[r²SCAN+SOC] In4YLa3S12 (Pm) (remark: doubtful: the cell and its end members may not have kept one structure): energy of mixing from YInS3 and LaInS3 in the Pnma structure = 2.755 meV/atom